DFT results

With GGA-PBEsol, we obtain for B1 CdO (001) (11.8 Å thick layer) (remark: doubtful) a workfunction of 4.9 eV.
With GGA-PBEsol, we obtain for intermetallic AlW₂ (001) (space group Fmmm) (6.5 Å thick layer) a workfunction of 5.7 eV.